{"formula": "MgCd5S3Se3", "sg": "P3m1", "xc": "DFT-PBE", "calculated minimum direct energy gap [eV]": 0.833}
{"formula": "monoclinic BiInScLaO₆", "sg": "Pm", "xc": "DFT-PBEsol", "formation energy [eV per atom]": -2.36}
{"formula": "tetragonal InCuGeSe₄", "sg": "I4̄", "case": "ε_biax = +2% in the (001) plane", "xc": "SevenNet-0+D3(BJ) (machine-learned potential)", "average volume per atom [Å^3/atom]": 25.2}
{"formula": "tetragonal Ca₂SbTaO₆", "sg": "I4/m", "xc": "DFT (LDA)", "average volume per atom [Å^3/atom]": 13.2}
{"formula": "rhombohedral PtCoGe₂Si₂", "sg": "R3̄m", "xc": "DFT-PBEsol", "average volume per atom [Å^3/atom]": 15.1}
{"formula": "rutile germania", "xc": "DFT-PBE", "a [angstrom]": 4.486, "c lattice constant [angstrom]": 2.908, "D_calc [g/cm^3]": 5.937, "mean distance to the closest neighbouring atom [angstrom]": 1.901, "min. Ge–1NN distance [angstrom]": 1.901, "first-shell Ge bond distance (max.) [angstrom]": 1.948, "lab value": "a = 4.395, c = 2.852 Å (argutite (tetragonal)), density = 6.239 g/cm³ (α, tetragonal, 293 K)"}
{"formula": "trigonal Al₃PAs₂", "sg": "P3m1", "case": "ε_biax = +1% in the (0001) plane", "xc": "DFT-PBEsol", "lowest zone-center optical phonon frequency (negative if imaginary) [cm-1]": 65.99, "average high-frequency dielectric constant": 9.177}
{"formula": "Pb2ZrTiO6", "sg": "P4mm", "xc": "PET-MAD-S 1.6+D3(BJ) (machine-learned potential)", "average volume per atom [Å^3/atom]": 13.5}
{"formula": "monoclinic NiWSi₄", "sg": "C2/m", "xc": "PET-OMat-S (machine-learned potential)", "lowest zone-center optical phonon frequency (negative if imaginary) [cm-1]": 87.53}
{"formula": "tetragonal Cu₂Ir", "sg": "I4/mmm", "xc": "AM05", "electronic density of states near the Fermi level (within about 0.2 eV) [states/eV per atom]": 0.891, "⟨vF⟩ [10⁵ m/s]": 3.773}
{"formula": "trigonal GeSSe", "sg": "P3m1", "case": "-0.5% [11̄00] uniaxial strain", "xc": "PBE+D3", "elastic strain energy [meV atom⁻¹]": 0.208, "uniaxial tensile stress (negative in compression) [GPa]": -0.534}
{"formula": "tetragonal NbRuSr₂O₆", "sg": "P4/mmm", "case": "at p = 1.5 GPa", "xc": "MACE-MPA-0 (machine-learned potential)", "average volume per atom [Å^3/atom]": 13.1}